At the PBEsol on HSE06 geometries level, Ga_Zn-Vac_In in IGZO (P2/m, #10) (Ga and Zn ordered in rows, charge -1, spin 1/2, on the In site with 6 O at a mean 2.19 Å, about Cs symmetry, nucleus: In with 6 O at 2.10 to 2.27 Å, 2.22 Å from the atom with the most spin, mean of 2 alike) shows a C_Q(¹¹⁵In) of 135 MHz and a local spin population from Voronoi analysis of -0.004 electrons.
At the r2SCAN on HSE06 geometries level, C_O-Vac_O in bixbyite indium oxide (Ia-3, #206) (charge +1, spin 1/2, about C1 symmetry, nucleus: In with 5 O at 2.12 to 2.23 Å and 1 C at 2.45 Å, 2.45 Å from the atom with the most spin) (remark: this charge is never the stable one) shows a C_Q(¹¹⁵In) of 80.5 MHz and a local spin population from Voronoi analysis of 0.052 electrons.